Crystal, Space group, Functional, Remark, Result
TeSe3O, P1, strained cells' stresses (r2SCAN+rVV10), -, longitudinal modulus M passed to AMSET 29 GPa
Ba5Ga6O14, Cmc21, r2SCAN, -, magnetization M 0.00 μ_B/atom
LaGeSbO6, "P312, No. 149", Boltzmann equation in r2SCAN, -, "relative coherence contribution to the lattice thermal conductivity at 300 K (BTE, r2SCAN) 2.00 %; κ_L,max/κ_L,min at 300 K (r2SCAN, BTE) 1.33; lattice thermal conductivity along the least conductive direction at 300 K (BTE, r2SCAN) 7.56 W/(m·K); mean ratio of phonon line width to phonon frequency at 300 K (DFT-BTE, r2SCAN) 1.20 %; r²SCAN-calculated mean κ_ph at 300 K 9.22 W/(m·K)"
KSbP2S6, "P21, No. 4", r2SCAN+rVV10, -, ΔE_f -0.58 eV per atom
ScAu2, "I4/mmm, No. 139", "r2SCAN, for the best-conducting or the mean polarisation", above a zero of ε1 at 1.03 eV that is too damped to count, first plasmon energy E_p (best-conducting or mean polarisation) 11.40 eV
Sc2RuAl3, P63/mmc, "r2SCAN+rVV10, for the best-conducting or the mean polarisation", above a zero of ε1 at 0.34 eV that is too damped to count, first plasmon energy E_p (best-conducting or mean polarisation) 16.63 eV
BaFeN2, "Cmce, No. 64", r2SCAN, -, mass density 5.81 g/cm³; energy relative to competing phases -18 meV atom⁻¹; atomization energy per atom 4.65 eV per atom
CuTi2O5, "C2/c, No. 15", r2SCAN, -, incompressibility 171 GPa